DFT results

According to HISS, Ag5BiMg4 (space group P4/mmm, no. 123) has a DOS near E_F (about ±0.2 eV) of 0.293 states/eV per atom.
At the HSE12s level, the (110) surface of Ba4SrZn5 (space group P4/mmm) (5.6 Å film) shows a DOS near E_F (about ±0.2 eV) of 0.916 states/eV per atom.